bare β-Si3N4(0001), surface Si atom (bonded to 3 N, and to C of the adsorbate; 0.3 Å below the adsorbate-free surface's top heavy atom; one of 2 alike) beside intact adsorbed AlMe3, coverage 0.67 per nm² by r2SCAN+rVV10 (remark: the surface is metastable, as it has a lower form; at best metastable, as a reacted form is lower) => minimum Si–N bond length 1.63 Å, longest Si–N bond 1.85 Å, Si–C(ads) bond length 1.95 Å